First-principles data

| compound | symmetry | case | theory | remark | result |
|---|---|---|---|---|---|
| (101)-oriented alpha-cristobalite SiO$_2$ with 4.9 Q3 Si-OH surface sites per nm² | - | band of the C-O stretch of O bonded to C and Hf (mixed with the rock of CH3 bonded to C; the higher in wavenumber of 2 such; one mode per cell) at the reacting site after the step O-HfCl3* + iPrOH → O-HfCl2(OiPr)* + HCl (earlier: HfCl4 binds at O-H and loses Cl as HCl), 1.6 nm² surface cell | rev-vdW-DF2 | such values missed their lab check in r2SCAN+rVV10; the product may have lower forms | harmonic frequency ω 1128 cm^-1 |
| single Cu adatom at a close-packed step of V(110) | - | - | transition-state theory on RPBE with PBEsol's prefactor | the same calculation in r2SCAN+rVV10 missed its lab check on barriers; the program warned about an electronic state | k$_{terrace}$ per path for hopping (T = 25 °C) 6.2e+08 s⁻¹; k$_{terrace}$ per path for hopping (T = 100 °C) 3e+09 s⁻¹; k$_{terrace}$ per path for hopping (T = 250 °C) 1.8e+10 s⁻¹; k$_{terrace}$ per path for hopping (T = 400 °C) 4.9e+10 s⁻¹ |
| clean (-111)-oriented monoclinic ZrO$_2$ surface | - | Cl atom (bonded to 2 Zr of the surface) of the adsorbed product of the step TiCl3* → TiCl2* + Cl* (earlier: TiCl4 dissociates at its bond to Cl), θ = 0.75 nm⁻² | HSE06 ΔSCF on r2SCAN+rVV10 geometries | not checked against measurements; the product may have lower forms | Cl 2p3/2 binding energy shift relative to Cl bonded to Ti in gas-phase TiCl$_4$ -2.86 eV |
| first transition state in the aqueous oxidation of the Ge-H bond of Ge(GeH3)F2-H (a cluster model of germanium) by peracetic acid | - | 3 further explicit waters, etchant at 1 mol/L, multistep oxidation; at this point: Ge-O forms and H transfer | ωB97M-V/SMD//B3LYP-D4 | - | Wiberg bond index of the Ge–H bond to the leaving group 0.90; IAO partial charge of the central Ge 1.12 e; leaving-hydrogen IAO charge -0.10 e; WBI of the forming Ge–O bond 0.27 |
| the gas-phase ligand exchange GeH3CH3 + Al(CH3)3 → GeH2(CH3)2 + AlH(CH3)2 | - | - | PBE0-D3(BJ)//ωB97X-D3(BJ) | not checked against measurements | singlet TS enthalpy relative to isolated reactants (T = 298 K) 89.7 kJ/mol |
| interstitial Y in amorphous W$_{50}$Si$_{20}$N$_{30}$ | - | optimized from starting points in the largest free-volume pockets, avg. over sites | DFT-r2SCAN | not checked against measurements; a learned potential made the glass; an estimate, as the glass settled further at some sites | solution energy relative to bulk Y -1.28 eV |
| bixbyite In2O3 | Ia-3 | Hg on In's site, charge 0, spin 1/2, on the In site with 6 O at a mean 2.19 Å, about C2 symmetry, nucleus: In with 6 O at 2.13 to 2.23 Å, 2.21 Å from the atom with the most spin, mean of 2 alike | PBEsol on HSE06 geometries | the isotropic part lacks core polarization | ¹¹⁵In isotropic hyperfine constant -26.4 MHz; ¹¹⁵In anisotropic HF coupling A$_{aniso}$ (A∥ = A$_{iso}$ + 2A_aniso) 1.33 MHz |
| Al$_7$BN$_8$ | Cm, no. 8 | rhenium-for-aluminum substitution (ReAl), chemically ordered alloy, 4b site, 4 N neighbors, mean bond length 1.90 Å | r2SCAN with HSE06 band edges | - | zero-phonon line for electron capture in charge state +2 2.58 eV; lattice reorganization energy λ (e⁻ capture, initial q = +2) 0.66 eV; mean phonon energy ħω for electron capture at q = +2 85 meV; lower bound on the Huang–Rhys factor S for electron capture in charge state +2 7.7; classical barrier for nonradiative electron capture in the +2 charge state 1.40 eV; PL band width W(300 K) for electron capture by the +2 state 0.58 eV |